Within PBEsol+D3, ZnBeSi2As4 [I-4] (remark: doubtful) is found to have a conduction-band effective mass of 0.30 m_0.
Within r²SCAN, Pb6Se3TeS2 [C2/m] is found to have a conduction-band effective mass of 0.15 m_0.
Within r²SCAN, KIrTe2 [P-3m1] is found to have a conduction-band effective mass of 0.30 m_0.
ordered AgAl0.5Ga0.5S0.5Se1.5 [P1] was studied in HSE, where its conduction-band effective mass equals 0.16 m_0.